First-principles data

monoclinic NbSiBr₇Cl in C2/m, #12; r2SCAN+D4; energy of formation -1.03 eV/atom